DFT results

With r2SCAN with HSE06 band edges, we obtain for Ni on Zn's site in ZrCuSiAs-type LaZnAsO (space group P4/nmm) (in the growth that favours it most) a formation energy with Fermi level at valence band top (charge +2) of 1.00 eV, a formation energy with Fermi level at valence band top (charge +1) of 0.65 eV, a formation energy with Fermi level at valence band top (charge 0) of 0.63 eV, a formation energy with Fermi level at valence band top (charge -1) of 1.22 eV and a formation energy with Fermi level at valence band top (charge -2) of 2.27 eV.

Calculations on H in an interstitial position in AlCuP2Se6 (space group R3, No. 146) (growth conditions most conducive to defect formation) with r2SCAN+rVV10 with HSE06 band edges yield a formation energy with Fermi level at valence band top (charge +1) of 0.30 eV, a formation energy with Fermi level at valence band top (charge 0) of 2.22 eV and a formation energy with Fermi level at valence band top (charge -1) of 2.67 eV.

Calculations on a Sb interstitial in ordered AlSb0.25As0.75 (space group P-43m, No. 215) (growth conditions most conducive to defect formation) with r2SCAN+rVV10 with HSE06 band edges (remark: further charges may be stable) yield a formation energy with Fermi level at valence band top (charge +3) of 2.66 eV, a formation energy with Fermi level at valence band top (charge +2) of 2.92 eV, a formation energy with Fermi level at valence band top (charge +1) of 3.06 eV, a formation energy with Fermi level at valence band top (charge 0) of 4.19 eV, a formation energy with Fermi level at valence band top (charge -1) of 5.18 eV and a formation energy with Fermi level at valence band top (charge -2) of 7.44 eV.

Calculations on a Mg substitutional on Al in Al2GaP3 (space group Cc, No. 9) (Wyckoff site 4a, (x, y, z) = (0.5, 0.08, 0.5), atomic chemical potentials minimizing the defect formation energy) with r2SCAN with HSE06 band edges yield a formation energy with Fermi level at valence band top (charge 0) of 1.77 eV and a formation energy with Fermi level at valence band top (charge -1) of 1.85 eV.

With r2SCAN+rVV10 with HSE06 band edges, we obtain for F on S's site in P2N6H10S (space group P21/c) (in equilibrium with the phases into which the crystal would decompose) a formation energy with Fermi level at valence band top (charge +1) of -1.20 eV, a formation energy with Fermi level at valence band top (charge 0) of 2.37 eV and a formation energy with Fermi level at valence band top (charge -1) of 4.69 eV.

With r2SCAN with HSE06 band edges, we obtain for a vacancy on the Se sublattice in ordered AgGaSe1.5S0.5 (space group C2, No. 5) (Wyckoff 4c, x = 0.24, y = 0.24, z = 0.27, in the chemical potential limit that most favors the defect) a formation energy with Fermi level at valence band top (charge +2) of 0.55 eV, a formation energy with Fermi level at valence band top (charge +1) of 1.81 eV, a formation energy with Fermi level at valence band top (charge 0) of 1.63 eV, a formation energy with Fermi level at valence band top (charge -1) of 2.94 eV and a formation energy with Fermi level at valence band top (charge -2) of 4.60 eV.

Calculations on a La substitutional on Sr in tetragonal MoMgSr2O6 (growth conditions most conducive to defect formation) with r2SCAN with HSE06 band edges (remark: further charges may be stable; Its formation energy is below zero at every Fermi level, so either the crystal takes up this defect in bulk, or a competing phase that would limit it isn't listed) yield a formation energy with Fermi level at valence band top (charge +1) of -3.24 eV and a formation energy with Fermi level at valence band top (charge 0) of -0.22 eV.

With r2SCAN with HSE06 band edges, we obtain for a Ni substitutional on Li in TaLiO3 (space group Pnma, No. 62) (growth conditions most conducive to defect formation) (remark: further charges may be stable) a formation energy with Fermi level at valence band top (charge +3) of -5.28 eV, a formation energy with Fermi level at valence band top (charge +2) of -4.22 eV, a formation energy with Fermi level at valence band top (charge +1) of -2.67 eV, a formation energy with Fermi level at valence band top (charge 0) of 1.32 eV and a formation energy with Fermi level at valence band top (charge -1) of 5.86 eV.

Calculations on Sr on K's site in K3(SeO4)F (space group I4/mcm) (site 8h at 0.19 0.69 0, in the growth that favours it most) with r2SCAN with HSE06 band edges yield a formation energy with Fermi level at valence band top (charge +1) of -3.33 eV and a formation energy with Fermi level at valence band top (charge -1) of 6.70 eV.

With r2SCAN+rVV10 with HSE06 band edges, we obtain for a Ca-on-Li antisite in YCaLiBr6 (space group P-31c, No. 163) (growth conditions most conducive to defect formation) (remark: further charges may be stable) a formation energy with Fermi level at valence band top (charge +1) of -3.52 eV, a formation energy with Fermi level at valence band top (charge 0) of 0.65 eV and a formation energy with Fermi level at valence band top (charge -1) of 6.13 eV.

Calculations on H in an interstitial position in BeZnTe2 (space group Pmn2_1, No. 31) (growth conditions most conducive to defect formation) with r2SCAN+rVV10 with HSE06 band edges yield a formation energy with Fermi level at valence band top (charge +1) of 1.57 eV and a formation energy with Fermi level at valence band top (charge -1) of 2.44 eV.

Calculations on N in an interstitial position in HfSiO4 (space group I4_1/amd, No. 141) (growth conditions most conducive to defect formation) with r2SCAN with HSE06 band edges yield a formation energy with Fermi level at valence band top (charge -2) of 15.04 eV and a formation energy with Fermi level at valence band top (charge -3) of 19.01 eV.